Simulation summary

ordered In0.5Al0.5As0.5Sb0.5 (Pmm2, No. 25), +3.6% uniaxial strain along [001], other dimensions held
functional: PBEsol
energy relative to the unstrained cell: 8.550 meV/atom
uniaxial stress, positive in tension: 2.615 GPa

wurtzite beryllium telluride, -0.75% uniaxial strain along [11-20]
functional: GFN1-xTB (tight binding)
energy relative to the unstrained cell: 0.577 meV/atom
uniaxial stress, positive in tension: -1.165 GPa

MgSc2C2 (P-6m2), +1% biaxial strain in the (0001) plane, other dimensions held
functional: AM05
energy relative to the unstrained cell: 2.250 meV/atom
mean in-plane stress, positive in tension: 2.423 GPa

BC8 tin, +2% uniaxial strain along [001]
functional: GFN1-xTB (tight binding)
energy relative to the unstrained cell: 1.181 meV/atom
uniaxial stress, positive in tension: 0.625 GPa

Sn3Ge3N8 (P-6), +3% biaxial strain in the (0001) plane
functional: PBE
energy relative to the unstrained cell: 19.78 meV/atom
mean in-plane stress, positive in tension: 7.340 GPa

Pt3Al (Pm-3m), -0.8% biaxial strain in the (001) plane
functional: PET-OMat-S (machine-learned potential)
energy relative to the unstrained cell: 1.565 meV/atom
mean in-plane stress, positive in tension: -2.155 GPa

Al2PBi (R3m, No. 160), +1.5% biaxial strain in the (11-20) plane, other dimensions held
functional: PET-OMat-S (machine-learned potential)
energy relative to the unstrained cell: 4.486 meV/atom
mean in-plane stress, positive in tension: 1.773 GPa

B2NP (P3m1, No. 156), +1% uniaxial strain along [0001]
functional: GFN1-xTB (tight binding)
energy relative to the unstrained cell: 1.635 meV/atom
uniaxial stress, positive in tension: 5.817 GPa

ZrTaGe2 (Pmm2, No. 25), -2.4% uniaxial strain along [010]
functional: PET-OMAD-S (machine-learned potential)
remark: doubtful: it relaxed to a cell whose proportions differ from the given one's by over 8%
energy relative to the unstrained cell: 1.033 meV/atom
uniaxial stress, positive in tension: -1.474 GPa

GaAlNAs (P3m1, No. 156), +3% shear strain between [0001] and [1-100]
functional: PET-OMAD-S (machine-learned potential)
energy relative to the unstrained cell: 1.665 meV/atom
shear stress: 1.038 GPa

zirconium silicon telluride (ZrSiTe) (P4/nmm, No. 129), +1% biaxial strain in the (100) plane, other dimensions held
functional: PBE+D3(BJ)
energy relative to the unstrained cell: 2.561 meV/atom
mean in-plane stress, positive in tension: 1.974 GPa

ordered Sn0.5Ge0.5Se0.5Te0.5, ultrathin sheet, +3% uniaxial strain along a shortest lattice vector
functional: rev-vdW-DF2
energy relative to the unstrained cell: 2.689 meV/atom
uniaxial stress, positive in tension: 1.299 N/m

HfSSe, ultrathin sheet, -0.5% biaxial strain in its plane
functional: r²SCAN
energy relative to the unstrained cell: 0.739 meV/atom
mean in-plane stress, positive in tension: -0.501 N/m

ordered Mg0.5Zn0.5O (P3m1, No. 156), +3% uniaxial strain along [11-20], other dimensions held
functional: MACE-MPA-0 (machine-learned potential)
energy relative to the unstrained cell: 6.249 meV/atom
uniaxial stress, positive in tension: 5.235 GPa

Ba4HfZrTi2O12 (Amm2), +1% biaxial strain in the (100) plane
functional: PET-OMat-S (machine-learned potential)
energy relative to the unstrained cell: 2.229 meV/atom
mean in-plane stress, positive in tension: 2.400 GPa

Rb2AgInBr6 (Fm-3m), -2.4% biaxial strain in the (001) plane
functional: PBEsol
energy relative to the unstrained cell: 6.983 meV/atom
mean in-plane stress, positive in tension: -1.556 GPa